Simulation summary

| Formula | Space group | System | Theory | Remark | Result |
|---|---|---|---|---|---|
| reaction SiBr2I* → SiBr2* + I* on Si-terminated ZrSi2(021) (axes c < a < b) | - | - | optB88-vdW//rev-vdW-DF2 | the same calculation in rev-vdW-DF2 missed its lab check | intrinsic activation energy of the surface step, from the adsorbed reactant 0.00 eV |
| Ga-doped wurtzite Zn0.67Mg0.33O with Ga on 12.5% of cation sites and charge-compensating vacancies on 6.25% of cation sites | - | zero stress, one Zn23Mg16Ga6O48 special quasirandom structure (SQS) | PBEsol | not checked against measurements | static dielectric constant in the c-plane, strain-clamped 7.83; static dielectric constant along c at fixed strain 10.72 |
| removal of one hydrogen atom from an isolated IrH(CO) molecule to leave Ir(CO) | - | - | B2GP-PLYP-D3(BJ)//ωB97X-D3(BJ) | not checked against measurements; includes a large, rough spin-orbit shift | bond cleavage energy at 0 K 2.70 eV |
| zinc-blende ZnS | - | interstitial hydrogen atom (H_i), lowest-energy structure on the migration pathway | PBEsol | not checked against measurements | minimum principal component of the elastic dipole tensor, charge state +1, Fermi level at the valence band maximum (positive for expansion) 5.8 eV; elastic dipole tensor, middle principal component, q = +1, E_F at VBM, positive if the defect expands the lattice 5.8 eV; largest principal elastic dipole component, q = +1, Fermi level referenced to and set at the VBM (positive sign for lattice dilation) 8.2 eV |
| *BH3 + *Cl → *BH2 + *HCl on Mo(321) | - | - | optB88-vdW//rev-vdW-DF2 | the same calculation in rev-vdW-DF2 missed its lab check; the barrier may be too low, as DFT didn't follow the whole path | ΔE‡ from the separately adsorbed reactants 2.86 eV |
| clean Ru(0001) | - | reaction Ru(chd)(CO)3 → Ru(chd)(CO)2* + CO* (Ru(chd)(CO)3 = tricarbonyl(1,3-cyclohexadiene)ruthenium) at a full inhibitor layer of bis(dimethylamino)dimethylsilane (bound by SiMe2(NMe2)2 → SiC6H17N2* + ½ H2; 1.9 per nm²), 10 Pa gas pressure, 1.57 nm² cell | transition-state theory on rev-vdW-DF2//r2SCAN+rVV10 | not checked against measurements; from a constrained structure, not a true saddle; the inhibitors move aside, over an unknown barrier; the rate leaves out the wait in a deeper state, so may be far too fast; the top may be a constrained point on the way into the layer; with estimated vibrations | log10(r_net / s⁻¹) per site at 150 °C, competing reactions neglected -10.7; log10(r_net / s⁻¹) per site at 250 °C, competing reactions neglected -9.1; log10(r_net / s⁻¹) per site at 350 °C, competing reactions neglected -7.9 |
| wurtzite AlN doped with 8.33% Sc on the cation sites | - | (0001) film, biaxial strain ε = -1%, one Al44Sc4N48 quasirandom cell, no domain walls | r2SCAN+rVV10 | not checked against measurements | d33,f along the film normal 4.25 pm/V |
| a free-standing (-201) film of 6 cation layers cut from β (C2/m) Ga2O3 | - | indexed on a 12.2 × 3.0 × 5.8 Å cell, 2×1 cell, with 2 × (O replaced by NH) on each face per 45 Å² cell | r2SCAN+rVV10 | not checked against measurements | mean metal–ligand bond distance ⟨d⟩ in metal layer 1 numbered from the surface and averaged over the two faces 1.927 Å; mean metal–ligand bond distance ⟨d⟩ in metal layer 2 numbered from the surface and averaged over the two faces 1.930 Å; mean metal–ligand bond distance ⟨d⟩ in metal layer 3 numbered from the surface and averaged over the two faces 1.930 Å |
| reaction Rh(CH2CHCH2)3(g) + 51/2 H2O2(g) → Rh(s) + 9 CO2(g) + 33 H2O(g) | - | - | RPBE//rev-vdW-DF2 | this method missed its lab check, putting depositions too far uphill | reaction energy from total electronic energies -82.37 eV; reaction Gibbs energy at 200 °C with all gaseous species at partial pressures of 1 bar -92.80 eV; reaction Gibbs energy at 300 °C with all gaseous species at partial pressures of 1 bar -94.88 eV; reaction Gibbs energy at 400 °C with all gaseous species at partial pressures of 1 bar -96.89 eV |
| the aqueous cleavage of the Si-N bond of Si(NHSiH3)2(NH2)-NHSiH3 (a cluster model of silicon nitride) by water (helped by H3PO4) | - | 3 further explicit waters, etchant at 1 mol/L, associative path | ωB97M-V/SMD//B3LYP-D4 | this method missed its lab check; the change with temperature is unreliable; probably overstates the barrier, as another protonated group would leave first; another path, with a much lower barrier, may be taken instead; ωB97M-V's Si-N barriers are far below those from measured etch rates | activation free energy at 80 °C (largest rise from the reactants or any earlier minimum, on or off the pathway) 52.3 kJ mol⁻¹; log10 of the per-bond transition state theory rate in s⁻¹ at 80 °C in 1 M etchant 5.1; activation free energy at 160 °C (largest rise from the reactants or any earlier minimum, on or off the pathway) 61.9 kJ mol⁻¹; log10 of the per-bond transition state theory rate in s⁻¹ at 160 °C in 1 M etchant 5.5 |
| clean GaN(11-20) | - | reaction Mg(C5H5)2(g) → MgC5H5* + C5H5* (dissociative adsorption; MgC5H5 goes to the Ga atom and C5H5 to the N atom) at two bonded surface atoms (bare Ga and bare N), 1.14 nm² cell | HSE06-D3(BJ)//r2SCAN+rVV10 | not checked against measurements; one fragment hasn't reached its own site | reaction energy from separated reactants to product -1.67 eV |
| a vacancy of Hf in free-standing monolayer 1T-HfSe2 | - | - | r2SCAN+rVV10 | the carrier is lower when delocalised; the same atoms are lower as another defect; such values missed their lab check | transition level (2+/0) above E_v -0.46 eV; transition level (2+/0) below E_c 1.42 eV; (+2/0) charge transition level relative to the vacuum level -6.36 eV |
| the third intermediate in the aqueous cleavage of the Si-N bond of Si(NHSiH3)F2-NHSiH3 (a cluster model of silicon nitride) by F⁻ | - | 3 further explicit waters, etchant at 1 mol/L, associative path; at this point: adduct | ωB97M-V/SMD//B3LYP-D4 | - | Wiberg bond index of the Si–N bond to the leaving group 0.36; q_IAO(central Si) 1.88 e; IAO atomic charge on the departing N atom -0.93 e; Wiberg bond order (WBO) of the new silicon–oxygen bond 0.56 |
| gas-phase dissociative ionization e⁻ + MoCl4(OiPr) → MoCl3(OiPr) + Cl⁺ + 2 e⁻ | - | - | ωB97M-V//ωB97X-D3(BJ) | not checked against measurements | thermodynamic threshold (T = 0 K) 15.27 eV |
| the reaction chain-C6* → 2 CCC* on Al-terminated RuAl(100) | - | chain-C6: a chain of bare carbon atoms | rev-vdW-DF2 | not checked against measurements | ΔE_r (each adsorbed species calculated separately) 1.29 eV |
| bixbyite indium oxide | Ia-3, no. 206 | nickel atom occupying an indium lattice site (Ni_In), global-minimum configuration found for each charge state | r2SCAN | the supercell may bias an open shell's anisotropy; not checked against measurements | min. slope of formation energy vs. (001) biaxial tensile strain across orientational variants of the defect, charge 0 73 meV/%; max. slope of formation energy vs. (001) biaxial tensile strain across orientational variants of the defect, charge 0 119 meV/%; strain derivative of the defect formation energy for uniaxial stress along [110] (tensile strain positive), charge state 0, minimum over defect orientations 7 meV/%; dE_f/dε for uniaxial stress ∥ [110] (ε > 0 in tension, q = 0, max. over orientations) 72 meV/% |
| the gas-phase reaction Al(CH3CH(CH2)CH3)2(dmap) → Al(CH3NCH2CH(CH3)O)(CH3CH(CH2)CH3)2 + CH3 | - | dmap: 1-dimethylamino-2-propoxide | a collision-limit estimate on ωB97M-V//PBE0-D3(BJ) with Lindemann falloff | not checked against measurements | upper bound on the rate constant as log10(k/s⁻¹), 300 °C, 100 Pa N2 -9.9 |
| monoclinic Al8Mo3 | C2/m, no. 12 | aluminum interstitial (Al_i), beta = 101° | RPBE + dilute-defect thermodynamics | not checked against measurements; a host atom left its site as it relaxed; may not be converged with the cell's size | effective energy of formation of the defect at low temperature, stoichiometric crystal 3.50 eV |
| tetragonal Hf0.5Zr0.5O2:Ti (P42/nmc, Ti at 6.25% of cations) | - | in-plane cell vectors of the polar phase's (111) plane scaled by -3% biaxial strain, own orientation of lowest energy, one special quasi-random Hf15Zr15Ti2O64 cell | r2SCAN+rVV10 | the tetragonal cell is distorted, and is tetragonal only on average | mass density 7.923 g/cm^3; effective infrared-active mode frequency 279 cm^-1 |
| zinc blende AlN with Sr on 16.7% of the cation sites and Sn on 16.7% of the cation sites | - | stress-free, one quasi-random Al32Sr8Sn8N48 cell | r2SCAN+rVV10 | - | average effective coordination number of N 3.4; average bond length of N 1.945 Å |
| gas-phase dissociation InMe3 → InMe2 + CH3 | - | - | PBE0-D3(BJ)//ωB97X-D3(BJ) | not checked against measurements | bond cleavage energy at 0 K 2.60 eV |
| gas-phase reaction TaEt5 + HF → TaEt4F + C2H6 | - | - | ωB97M(2)//PBE0-D3(BJ) | not checked against measurements; the reactants first form a complex; the barrier from the reactants' complex may be much higher | one-step enthalpic barrier at 298 K, measured from the isolated reactants -7.0 kJ mol⁻¹ |
| Cu3Au-type LiAu3 | - | structure optimized with r2SCAN | r2SCAN + Boltzmann transport with a constant relaxation time | this method missed its lab check on Hall coefficients for a constant mean free path; the mean Hall coefficient's sign depends on the scattering that is assumed | ordinary Hall coefficient R_0 in the weak-field limit at 295 K (negative for electron-like carriers) 0.867 ×10⁻¹⁰ m³/C |
| Sc adatom on the Al-terminated ScAl(100) surface (CsCl structure) | - | bulk-truncated surface, most stable termination | r2SCAN | not checked against measurements; its lowest form is Sc on Al's site plus Al adatom; uses lower magnetic states in which it wasn't relaxed | ν* (Vineyard) 8.2 THz; imaginary-mode frequency magnitude ν_i at the TS 2.9 THz |
| a Si dangling bond (backed by two N and one O) with added Cl near the interface of Si4O5N2 on Si(001) | - | 4.1 Å into the amorphous Si4O5N2 from interface 1 | HISS | one site in one model; the site was built around H, so may be tight; a lower structure may be missing; not checked against measurements | binding energy E_b referenced to an isolated Cl atom, positive for a bound state, with the defect charge unchanged at 0 2.45 eV; E_b vs. free Cl atom (E_F = E_V of Si, positive if bound) 2.40 eV; Cl detachment energy to a free atom (electron chemical potential at Si midgap, positive if bound) 2.45 eV; Cl binding energy with respect to the isolated atom, Fermi energy at the conduction-band edge of Si (positive if binding is favourable) 2.45 eV |
| S on the Ni site at the (011) twin boundary in MnP-type NiSi | - | areal solute density 1/0.66 nm⁻² | PBEsol | not checked against measurements | ΔW_sep per solute atom (Rice-Wang), as-cleaved solute site, negative for embrittlement -1.82 eV |
| polar orthorhombic (space group No. 29) ZrO2 co-substituted with Al (6.25% of cation sites) and Y (6.25% of cation sites) plus compensating O-site vacancies (3.12% of O sites) | - | fully relaxed, one Zr28Al2Y2O62 special quasirandom structure (SQS), single-domain, x_1 along the long axis and x_3 along P, with P referenced to fluorite | r2SCAN+rVV10 | a more distorted form of the stress-free polar phase is lower | frozen-ion piezoelectric stress coefficient e33 0.57 C m⁻²; ionic contribution to the piezoelectric coefficient e33 -2.52 C m⁻²; clamped-ion C33 410 GPa |
| P segregated at the Σ9 (221)[1-10] symmetric tilt grain boundary in fcc Ir | - | areal solute density 1/0.89 nm⁻² | r2SCAN | this method missed its lab check | E_seg at the most favorable segregation site, relative to a substitutional site in bulk Ir (negative if bound) -2.12 eV |
| orthorhombic TiIrSi | Pnma, no. 62 | relaxed using the r2SCAN functional, b the shortest axis and c the longest | HSE06 | - | ballistic conductance per unit area across the (111) plane 0.412 ×10¹⁵ S/m² |
| gas-phase reaction TaF4(OtBu) → TaF3(OtBu) + F | - | - | CCSD(T)//PBE0-D3(BJ) | - | reaction enthalpy for bond cleavage at 298 K 592.2 kJ mol⁻¹ |
| single SnS2 sheet on a polar monolayer Ga2Se3 substrate of the α-In2Se3 structure type | - | 1×1-on-1×1 interface, polar layer strained to the common lattice, its dipole oriented away from the SnS2 adjoining its hexacoordinate side | rev-vdW-DF2 | not checked against measurements | interlayer binding energy per unit area 17.80 meV Å⁻²; vertical distance between the nearest atomic planes of adjacent layers 3.020 Å |
| clean Cu(111) | - | reaction SiMe3(OMe) → C4H11OSi* + H* (by C-H scission; SiMe3(OMe) = methoxytrimethylsilane), lateral cell area: 0.88 nm² | rev-vdW-DF2//r2SCAN+rVV10 | r2SCAN+rVV10 missed its lab check on barriers | barrier height measured from the adsorbed state 1.31 eV; ΔE‡ relative to the separated reactants 0.85 eV |